DFT results

Compound, System, Theory, Remark, Result
amorphous Si3N4 with 4.3×10¹⁴ cm⁻² NH2 and 4.3×10¹⁴ cm⁻² NH, "reaction N-H* + MoOF4 → N-MoF4(OH)*, 1.16 nm² of surface per supercell", HSE06-D3(BJ)//r²SCAN+rVV10, r2SCAN+rVV10 missed its lab check on barriers; a higher saddle may lie on the way; its edge-sharing tetrahedra may be unusually reactive; one patch of a glass that a learned potential made; the saddle may be that of another motion; the slab has a lower form, transition-state energy relative to the separated reactants -0.19 eV
pristine W(110), "reaction Mo(NtBu)2(NMe2)2 → Mo(NtBu)(NMe2)2* + NtBu* (Mo(NtBu)2(NMe2)2 = bis(tert-butylimido)bis(dimethylamido)molybdenum) at a full inhibitor layer of acetylacetone (enol) (bound by Hacac → C5H7O2* + ½ H2; 2.7 per nm²), less one molecule per cell,, 1.48 nm² of surface per supercell", optB88-vdW//r²SCAN+rVV10, "not checked against measurements; the inhibitors move aside, over an unknown barrier", "transition-state energy relative to the separated reactants 1.17 eV; barrier height measured from the adsorbed state 1.51 eV; change in transition-state energy due to the inhibitor (inhibited − uninhibited, most favorable site on each) 5.66 eV; reaction energy with the products still adsorbed, referenced to the separated reactants 0.33 eV"
amorphous SiO2 with 4.1×10¹⁴ OH/cm², "reaction O-H* + Ru(dmpd)2 → O-Ru(dmpd)* + Hdmpd (Ru(dmpd)2 = bis(2,4-dimethylpentadienyl)ruthenium) at a full inhibitor layer of acetic acid (bound by AcOH + OH* → C2H3O2* + H2O; 3.4 per nm²), 1.45 nm² of surface per supercell", rev-vdW-DF2//r²SCAN+rVV10, "not checked against measurements; from a constrained structure, not a true saddle; one patch of a glass that a learned potential made; the slab has a lower form", "transition-state energy relative to the separated reactants 0.84 eV; barrier height measured from the adsorbed state 1.51 eV; change in transition-state energy due to the inhibitor (inhibited − uninhibited, most favorable site on each) 0.66 eV"
pristine Ru(0001), "reaction [C4H7O2]* + HfCp(NMe2)3 → NMe2* + [C4H7O2]Hf(C5H5)(NMe2)2* (HfCp(NMe2)3 = (cyclopentadienyl)tris(dimethylamido)hafnium) at a full inhibitor layer of butanoic acid (bound by nPrCOOH → C4H7O2* + ½ H2; 6.3 per nm²), less one molecule per cell,, 1.57 nm² of surface per supercell", r²SCAN+rVV10, "not checked against measurements; a structure isn't fully relaxed; a surface atom is drawn up, over an unknown barrier; from a constrained structure, not a true saddle", transition-state energy relative to the separated reactants 6.10 eV; barrier height measured from the adsorbed state 6.76 eV
amorphous Al2O3 with 7.2×10¹⁴ OH/cm², "reaction O-H* + RuCpEt(CO)2 → O-RuEt(CO)2* + CpH (RuCpEt(CO)2 = dicarbonyl(cyclopentadienyl)(ethyl)ruthenium), 1.11 nm² of surface per supercell", r²SCAN+rVV10, this method missed its lab check on barriers; a higher saddle may lie on the way; one patch of a glass that a learned potential made; the slab has a lower form, transition-state energy relative to the separated reactants 0.29 eV